* otherwise H-covered Si(001)-2×1, strained by −3.0% in its plane, reaction Cl* + H* → HCl(g) (recombinative desorption; both atoms leave one Si atom) with both atoms from the first of two neighbouring top atoms that aren't dimerised (SiH-Cl and SiH-H), 2.22 nm² cell: transition-state theory on rev-vdW-DF2//r2SCAN+rVV10 (remark: r2SCAN+rVV10 missed its lab check on barriers) log10 of k in 1/s for the activated step at a temperature of 400 °C -2.9, log10 of k in 1/s for the activated step at a temperature of 600 °C 1.0, log10 of k in 1/s for the activated step at a temperature of 800 °C 3.4, log10 of k in 1/s for the activated step at a temperature of 1000 °C 5.1
* noncrystalline SiO2 surface with 4.1 OH per 100 Å², etch step (*O)3SiF + HCl(g) + H2O(g) → (*O)2SiClF + *OH + H2O(g) (HCl breaking the Si-O back bond, with H2O as the proton's relay), at the Si atom initially bonded to one F (1.58 Å) and three O (1.60, 1.61, 1.63 Å), 1.63 Å bond cleaved, 1.45 nm² surface cell: transition-state theory on HSE06-D3(BJ)//r2SCAN+rVV10 with a ωB97M-V cluster correction (remark: r2SCAN+rVV10 missed its lab check on barriers; a lower path may exist; one patch of a glass that a learned potential made; one site of one small amorphous model; the reference surface relaxed to a lower form; the surface is metastable, as it has a lower form) decadic logarithm of the barrier-crossing rate constant in s⁻¹ from the adsorbed state at 25 °C -5.8, decadic logarithm of the barrier-crossing rate constant in s⁻¹ from the adsorbed state at 250 °C 2.2, decadic logarithm of the barrier-crossing rate constant in s⁻¹ from the adsorbed state at 600 °C 6.5